LaIr2B2N (space group I4/mmm)
functional: BEEF-vdW
D(E) averaged from about 0.4 eV below to about 0.4 eV above E_F: 0.192 states/eV per atom

PdAgF4 (space group C2/c), Se incorporated on the F sublattice (SeF) (2-fold site), 1 out of 16
functional: hybrid DFT (HSE06)
D(E) averaged from about 0.4 eV below to about 0.4 eV above E_F: 0.136 states/eV per atom

Sn3Te4 (space group R-3m), neutral Te interstitial, 28-atom cell
functional: rVV10
D(E) averaged from about 0.4 eV below to about 0.4 eV above E_F: 0.467 states/eV per atom

Sc3GeN (space group Cmcm), Hf incorporated on the Sc sublattice (HfSc) (14-fold site), 1 out of 18
functional: DFT-PBEsol
D(E) averaged from about 0.4 eV below to about 0.4 eV above E_F: 0.672 states/eV per atom

Mg2Sc6O (space group Fm-3m), Ni incorporated on the Mg sublattice (NiMg), 1 out of 8
functional: hybrid DFT (HSE06)
D(E) averaged from about 0.4 eV below to about 0.4 eV above E_F: 0.698 states/eV per atom

Mn4RhCo3 (space group I4/mmm), neutral Co-site vacancy (VCo) (site 1 of 2), 32 atoms/cell
functional: DFT (LDA)
D(E) averaged from about 0.4 eV below to about 0.4 eV above E_F: 1.031 states/eV per atom
spin polarisation near the Fermi level: 52.28 %
total spin magnetic moment of the cell: 60.76 Bohr magnetons
maximum spin magnetic moment on a single atom: 2.743 Bohr magnetons

V2MnMo (space group P4/mmm)
functional: LDA (VWN)
D(E) averaged from about 0.4 eV below to about 0.4 eV above E_F: 0.647 states/eV per atom

AgSn2 (space group I4/mmm), neutral Sn-site vacancy (VSn), 27 atoms/cell
functional: DFT (r2SCAN)
D(E) averaged from about 0.4 eV below to about 0.4 eV above E_F: 0.390 states/eV per atom